Computed values

Calculations on the 197Au Mössbauer spectrum of LaAuSi3 (space group I4mm) with r2SCAN yield a QS(Au) of -0.72 mm/s, a gold electric field gradient (Vzz) of -6.74 ×10²¹ V/m² and a quadrupole asymmetry parameter for gold of 0.00.